Calculated properties

Task: estimate the rVV10 result for Sb2SSeI2 [Pm].
Answer: hole mass (harmonic mean over directions) 1.632 m_e